Relaxed structures from a DFT study of these cases:
- a layer of atomic O on the Si/Ti-terminated TiSi(210) surface; axes b < c < a, 10.3 O atoms/nm²
- subsurface interstitial O under the Si/Ti-terminated TiSi(210) surface; axes b < c < a
- inward diffusion of O at the Si/Ti-terminated TiSi(210) surface; axes b < c < a
- outward diffusion of O at the Si/Ti-terminated TiSi(210) surface; axes b < c < a
- the transition state for diffusion of O into the Si/Ti-terminated TiSi(210) surface; axes b < c < a

They can include metastable forms, forms that only their symmetry keeps from distorting, and reference structures, such as a clean host or a free molecule. Many lattices were held, and may come from another functional. Learned potentials proposed many of the starting structures, and made any amorphous part.

A slab (10 O, 40 Si and 40 Ti atoms), relaxed in rev-vdW-DF2 with the first 24 atoms held:
90
Lattice="10.9641 0 0 -4.5495 8.8918 0 0 0 24" pbc="T T F"
Si 2.249 3.132 5.5
Si 7.063 4.437 5.5
Si -0.026 7.578 5.5
Si 4.788 8.883 5.5
Ti 0.701 1.08 5.642
Ti 4.493 4.382 5.642
Ti -1.574 5.526 5.642
Ti 2.218 8.828 5.642
Ti 3.853 1.25 6.136
Ti 8.75 2.393 6.136
Ti 1.578 5.696 6.136
Ti 6.475 6.839 6.136
Si 6.18 2.338 6.278
Si 0.03 3.644 6.278
Si 3.905 6.785 6.278
Si -2.245 8.089 6.278
Si -0.157 1.901 7.926
Si 4.657 3.206 7.926
Si -2.432 6.347 7.926
Si 2.382 7.652 7.926
Ti 2.087 3.151 8.068
Ti 6.984 4.295 8.068
Ti -0.188 7.597 8.068
Ti 4.709 8.741 8.068
Ti 1.445 0.03 8.573
Ti 6.328 1.146 8.552
Ti -0.837 4.468 8.612
Ti 4.074 5.604 8.59
Si 3.762 1.118 8.699
Si 8.579 2.407 8.702
Si 1.497 5.555 8.712
Si 6.32 6.861 8.702
Si 8.355 0.59 10.256
Si 2.243 2.003 10.354
Si 6.126 5.136 10.355
Si -0.002 6.48 10.357
Ti 4.58 3.081 10.508
Ti -2.578 6.344 10.529
Ti 2.305 7.497 10.513
Ti -0.367 1.919 10.56
Ti 7.731 3.233 10.99
Ti 1.695 4.415 11.042
Ti 5.496 7.729 10.985
Ti -0.56 8.862 10.991
Si 6.208 1.2 11.139
Si -3.111 8.759 11.125
Si -0.845 4.471 11.174
Si 3.938 5.669 11.18
O 9.292 2.527 12.052
Si 0.012 0.682 12.81
Ti 8.359 0.831 12.838
Si 3.75 3.92 12.803
Si 1.542 8.344 12.818
Ti 2.252 1.863 12.918
Si -2.394 5.234 12.877
Ti 6.003 5.159 12.92
Ti -0.067 6.29 12.942
Ti 5.35 2.019 13.436
Ti -2.932 7.621 13.418
Ti 3.141 6.448 13.545
Si -0.706 8.83 13.535
Si 1.542 4.454 13.647
Si 5.47 7.537 13.556
Ti -0.685 3.2 13.667
Si 7.573 3.216 13.771
Si 3.908 8.407 15.068
Si 1.288 2.637 15.192
Ti -0.261 0.665 15.324
Si 5.974 4.067 15.289
Si -0.951 7.181 15.314
Ti 3.436 3.899 15.408
Ti 1.359 8.473 15.378
Ti 8.339 5.093 15.491
Ti 3.003 0.912 15.753
Ti 7.981 1.885 15.978
Si 5.302 1.987 16.044
Ti 5.714 6.522 15.981
Ti 0.821 5.278 16.09
Si -3.097 7.932 16.158
Si 3.214 6.356 16.522
Si -0.846 3.312 16.558
O 1.695 7.032 16.731
O 9.831 1.671 16.822
O 7.493 6.399 16.823
O 6.443 1.083 16.875
O 3.883 2.219 16.879
O 8.503 3.682 16.878
O 2.678 4.825 16.936
O 4.532 6.698 17.435
O 0.081 4.267 17.499

A slab (10 O, 40 Si and 40 Ti atoms), relaxed in rev-vdW-DF2 with the first 24 atoms held:
90
Lattice="10.9641 0 0 -4.5495 8.8918 0 0 0 24" pbc="T T F"
Si 2.249 3.132 5.5
Si 7.063 4.437 5.5
Si -0.026 7.578 5.5
Si 4.788 8.883 5.5
Ti 0.701 1.08 5.642
Ti 4.493 4.382 5.642
Ti -1.574 5.526 5.642
Ti 2.218 8.828 5.642
Ti 3.853 1.25 6.136
Ti 8.75 2.393 6.136
Ti 1.578 5.696 6.136
Ti 6.475 6.839 6.136
Si 6.18 2.338 6.278
Si 0.03 3.644 6.278
Si 3.905 6.785 6.278
Si -2.245 8.089 6.278
Si -0.157 1.901 7.926
Si 4.657 3.206 7.926
Si -2.432 6.347 7.926
Si 2.382 7.652 7.926
Ti 2.087 3.151 8.068
Ti 6.984 4.295 8.068
Ti -0.188 7.597 8.068
Ti 4.709 8.741 8.068
Ti 1.442 0.026 8.567
Ti 6.348 1.154 8.581
Ti -0.831 4.469 8.582
Ti 4.073 5.601 8.584
Si 3.772 1.111 8.691
Si 8.589 2.413 8.709
Si 1.498 5.555 8.705
Si 6.319 6.852 8.701
Si 2.259 1.984 10.33
Si 8.406 0.676 10.352
Si 6.128 5.119 10.358
Si -0.018 6.416 10.353
Ti -0.312 1.924 10.492
Ti 4.587 3.068 10.501
Ti -2.59 6.354 10.516
Ti 2.309 7.515 10.503
Ti 7.736 3.236 11.023
Ti 1.676 4.388 11.003
Ti 5.47 7.697 10.973
Ti -0.588 8.825 10.967
Si -3.17 8.775 11.121
Si 6.192 1.174 11.155
Si -0.902 4.323 11.161
Si 3.918 5.644 11.166
Si -0.137 0.776 12.766
Si 3.719 3.888 12.782
Si -2.438 5.191 12.813
Si 1.496 8.292 12.81
Ti 8.258 0.727 12.911
Ti 2.231 1.825 12.862
Ti 5.966 5.141 12.919
Ti -0.105 6.275 12.898
Ti 5.303 1.962 13.445
Ti -3.006 7.619 13.392
Ti -0.771 3.192 13.495
Ti 3.104 6.411 13.524
Si 5.407 7.546 13.536
Si -0.756 8.787 13.505
Si 7.605 3.091 13.618
Si 1.498 4.423 13.61
Si 1.24 2.519 15.083
Si 3.847 8.337 15.108
Si 5.941 3.951 15.209
Ti 10.636 0.601 15.334
Si -1.02 7.149 15.264
Ti 3.369 3.811 15.377
Ti 8.28 5.035 15.42
Ti 1.305 8.412 15.375
O -0.957 4.001 15.474
Ti 2.946 0.833 15.738
Ti 7.849 1.809 15.942
Ti 5.602 6.427 15.948
Si 5.222 1.916 16.041
Ti 0.698 5.076 16.135
Si -3.185 7.852 16.127
Si 3.087 6.257 16.471
O 1.554 6.904 16.689
O 9.743 1.673 16.796
O 7.402 6.299 16.751
O 6.347 1.01 16.894
O 3.798 2.16 16.866
O 2.559 4.717 16.904
Si -1.165 3.304 17.025
O 8.189 3.599 17.063
O 4.412 6.575 17.394
O -0.019 4.179 17.73

A slab (10 O, 40 Si and 40 Ti atoms), relaxed in rev-vdW-DF2 with the first 24 atoms held:
90
Lattice="10.9641 0 0 -4.5495 8.8918 0 0 0 24" pbc="T T F"
Si 2.249 3.132 5.5
Si 7.063 4.437 5.5
Si -0.026 7.578 5.5
Si 4.788 8.883 5.5
Ti 0.701 1.08 5.642
Ti 4.493 4.382 5.642
Ti -1.574 5.526 5.642
Ti 2.218 8.828 5.642
Ti 3.853 1.25 6.136
Ti 8.75 2.393 6.136
Ti 1.578 5.696 6.136
Ti 6.475 6.839 6.136
Si 6.18 2.338 6.278
Si 0.03 3.644 6.278
Si 3.905 6.785 6.278
Si -2.245 8.089 6.278
Si -0.157 1.901 7.926
Si 4.657 3.206 7.926
Si -2.432 6.347 7.926
Si 2.382 7.652 7.926
Ti 2.087 3.151 8.068
Ti 6.984 4.295 8.068
Ti -0.188 7.597 8.068
Ti 4.709 8.741 8.068
Ti 1.444 0.026 8.567
Ti 6.349 1.155 8.57
Ti -0.83 4.474 8.579
Ti 4.072 5.601 8.586
Si 3.769 1.116 8.689
Si 8.59 2.417 8.706
Si 1.499 5.555 8.713
Si 6.321 6.849 8.694
Si 8.409 0.674 10.338
Si 2.255 1.985 10.346
Si 6.123 5.116 10.356
Si -0.018 6.426 10.37
Ti -0.314 1.935 10.495
Ti 4.575 3.069 10.511
Ti -2.595 6.347 10.517
Ti 2.312 7.516 10.502
Ti 7.739 3.243 11.016
Ti 1.668 4.392 11.022
Ti 5.475 7.684 10.952
Ti -0.583 8.837 10.955
Si 6.199 1.182 11.139
Si -0.905 4.335 11.145
Si -3.155 8.767 11.121
Si 3.913 5.637 11.169
Si -0.145 0.719 12.72
Si 3.683 3.887 12.799
Si 1.484 8.304 12.794
Ti 8.263 0.719 12.881
Ti 2.143 1.87 12.911
Ti 5.966 5.107 12.917
Si -2.416 5.168 12.851
Ti -0.134 6.305 12.939
Ti 5.326 1.996 13.414
Ti -0.745 3.106 13.357
Ti -2.962 7.604 13.416
Ti 3.089 6.403 13.513
Si 5.42 7.511 13.499
Si -0.768 8.864 13.469
Si 7.648 3.089 13.613
Si 1.438 4.46 13.682
Si 3.865 8.318 15.051
Si 1.149 2.608 15.168
Si 6.008 3.953 15.243
Ti 10.659 0.564 15.26
Si -0.961 7.237 15.303
Ti 1.329 8.407 15.345
Ti 3.4 3.836 15.382
Ti 8.357 5.043 15.507
Ti 2.919 0.857 15.706
Ti 7.942 1.826 15.908
Ti 5.646 6.434 15.898
Si 5.249 1.91 16.006
Si -3.176 7.89 16.119
Ti 0.807 5.028 16.365
O -0.953 5.911 16.403
Si 3.151 6.305 16.464
O 8.804 3.491 16.617
O 7.424 6.32 16.728
O 1.607 6.919 16.696
O 6.404 1.031 16.838
O 3.821 2.175 16.815
Si -0.629 2.82 16.771
O 9.722 1.295 16.926
O 2.699 4.763 16.971
O 4.486 6.66 17.357
O 0.228 3.807 17.72

A slab (10 O, 40 Si and 40 Ti atoms), relaxed in rev-vdW-DF2 with the first 24 atoms held:
90
Lattice="10.9641 0 0 -4.5495 8.8918 0 0 0 24" pbc="T T F"
Si 2.249 3.132 5.5
Si 7.063 4.437 5.5
Si -0.026 7.578 5.5
Si 4.788 8.883 5.5
Ti 0.701 1.08 5.642
Ti 4.493 4.382 5.642
Ti -1.574 5.526 5.642
Ti 2.218 8.828 5.642
Ti 3.853 1.25 6.136
Ti 8.75 2.393 6.136
Ti 1.578 5.696 6.136
Ti 6.475 6.839 6.136
Si 6.18 2.338 6.278
Si 0.03 3.644 6.278
Si 3.905 6.785 6.278
Si -2.245 8.089 6.278
Si -0.157 1.901 7.926
Si 4.657 3.206 7.926
Si -2.432 6.347 7.926
Si 2.382 7.652 7.926
Ti 2.087 3.151 8.068
Ti 6.984 4.295 8.068
Ti -0.188 7.597 8.068
Ti 4.709 8.741 8.068
Ti 1.443 0.027 8.566
Ti 6.35 1.152 8.571
Ti -0.833 4.473 8.569
Ti 4.07 5.601 8.576
Si 3.77 1.113 8.694
Si 8.59 2.41 8.704
Si 1.495 5.556 8.7
Si 6.318 6.854 8.697
Si 6.122 5.121 10.349
Si 8.408 0.676 10.365
Si 2.259 1.984 10.351
Si -0.019 6.423 10.358
Ti -0.311 1.932 10.506
Ti 4.58 3.072 10.503
Ti -2.596 6.351 10.516
Ti 2.304 7.515 10.501
Ti 7.727 3.24 11
Ti 1.672 4.394 10.998
Ti 5.469 7.692 10.975
Ti -0.589 8.825 10.968
Si 6.183 1.17 11.13
Si -0.906 4.335 11.124
Si 3.906 5.648 11.145
Si -3.156 8.766 11.121
Si -0.116 0.722 12.741
Si 3.699 3.904 12.776
Si -2.415 5.186 12.836
Si 1.489 8.313 12.806
Ti 2.201 1.84 12.915
Ti 5.94 5.177 12.895
Ti -0.099 6.267 12.922
Ti 8.271 0.745 12.958
Ti 5.271 1.984 13.399
Ti -0.714 3.152 13.363
Ti -2.989 7.602 13.418
Si 7.479 3.183 13.523
Ti 3.104 6.436 13.482
Si 5.426 7.534 13.538
Si -0.756 8.795 13.514
Si 1.492 4.447 13.622
O 8.709 2.3 14.4
Si 3.891 8.254 15.14
Si 1.167 2.64 15.168
Si 5.959 4.037 15.209
Ti -0.252 0.545 15.305
Si -0.977 7.165 15.295
Ti 3.397 3.836 15.373
Ti 1.34 8.43 15.373
Ti 8.29 5.147 15.464
Ti 2.95 0.905 15.71
Si 5.295 1.953 15.989
Ti 5.708 6.461 15.955
Ti 8.054 1.596 16.131
Ti 0.792 5.249 16.118
Si -3.111 7.891 16.176
O 8.576 3.574 16.643
Si 3.205 6.309 16.583
Si -0.759 3.217 16.658
O 3.854 2.215 16.803
O 7.492 6.354 16.843
O 1.684 6.99 16.759
O 6.383 1.106 16.941
O 9.92 1.581 16.903
O 2.642 4.773 16.909
O 4.552 6.565 17.47
O -0.013 4.332 17.575

A slab (10 O, 40 Si and 40 Ti atoms), relaxed in rev-vdW-DF2 with the first 24 atoms held:
90
Lattice="10.9641 0 0 -4.5495 8.8918 0 0 0 24" pbc="T T F"
Si 2.249 3.132 5.5
Si 7.063 4.437 5.5
Si -0.026 7.578 5.5
Si 4.788 8.883 5.5
Ti 0.701 1.08 5.642
Ti 4.493 4.382 5.642
Ti -1.574 5.526 5.642
Ti 2.218 8.828 5.642
Ti 3.853 1.25 6.136
Ti 8.75 2.393 6.136
Ti 1.578 5.696 6.136
Ti 6.475 6.839 6.136
Si 6.18 2.338 6.278
Si 0.03 3.644 6.278
Si 3.905 6.785 6.278
Si -2.245 8.089 6.278
Si -0.157 1.901 7.926
Si 4.657 3.206 7.926
Si -2.432 6.347 7.926
Si 2.382 7.652 7.926
Ti 2.087 3.151 8.068
Ti 6.984 4.295 8.068
Ti -0.188 7.597 8.068
Ti 4.709 8.741 8.068
Ti 1.444 0.028 8.572
Ti 6.342 1.154 8.579
Ti -0.833 4.475 8.566
Ti 4.076 5.6 8.604
Si 3.767 1.116 8.695
Si 8.591 2.41 8.696
Si 1.501 5.558 8.714
Si 6.317 6.849 8.704
Si 8.394 0.649 10.3
Si 2.259 1.99 10.357
Si 6.122 5.119 10.388
Si -0.023 6.431 10.37
Ti -0.302 1.914 10.461
Ti 4.572 3.073 10.521
Ti -2.598 6.36 10.51
Ti 2.301 7.503 10.512
Ti 7.732 3.214 10.997
Ti 1.675 4.402 11.032
Ti 5.48 7.682 10.98
Ti -0.6 8.834 10.966
Si -0.899 4.351 11.114
Si -3.16 8.77 11.124
Si 6.168 1.165 11.171
Si 3.914 5.649 11.2
Si -0.126 0.717 12.75
Ti 8.255 0.601 12.819
O 8.485 2.558 12.804
Si 3.714 3.896 12.829
Si -2.463 5.309 12.829
Si 1.443 8.288 12.816
Ti 2.164 1.864 12.922
Ti 5.974 5.107 13.006
Ti -0.121 6.256 12.963
Ti -0.67 3.15 13.359
Ti -3.021 7.665 13.443
Ti 5.253 1.976 13.536
Si -0.785 8.829 13.491
Si 1.505 4.435 13.626
Ti 3.058 6.414 13.582
Si 5.413 7.49 13.569
Si 7.356 3.213 13.853
O 8.855 3.218 15.1
Si 3.81 8.316 15.081
Si 1.163 2.623 15.189
Ti 10.617 0.536 15.314
Si -1.044 7.284 15.261
Ti 3.361 3.879 15.421
Ti -2.587 5.241 15.447
Ti 1.258 8.433 15.389
Si 5.934 4.108 15.557
Ti 2.908 0.909 15.72
Ti 0.667 5.355 15.937
Ti 7.846 1.56 16.03
Si 5.174 1.988 16.121
Ti 5.614 6.56 16.07
Si -0.77 3.099 16.237
Si -3.174 7.945 16.213
Si 3.07 6.286 16.568
O -1.004 4.614 16.829
O 7.465 6.386 16.844
O 1.568 7.011 16.765
O 9.639 1.714 16.916
O 3.73 2.176 16.929
O 2.424 4.773 16.921
O 6.261 1.022 16.959
O 4.374 6.635 17.497
